{"compound": "Cs interstitial in a-Al2O3", "system": "net charge +1, mean of per-cell minimum-energy sites", "method": "r2SCAN meta-GGA", "remark": "this method missed its lab check; a learned potential made the glass", "nearest-neighbor distance of Cs [Å]": 2.69}